First-principles data

LDA predicts that GeSi2 [I41/amd] (+1.6% biaxial strain in the (001) plane) has a cell volume per atom of 20.9 Å3/atom.

r2SCAN predicts that V3Mo3Sn2 [R32] has a crystal density of 8.971 g/cm3, a mean distance to the closest neighbouring atom of 2.568 Å, an a-axis lattice constant of 7.096 Å, a lattice parameter c of 8.635 Å and an average distance from the Sn site to its 12 nearest neighbors of 2.801 Å.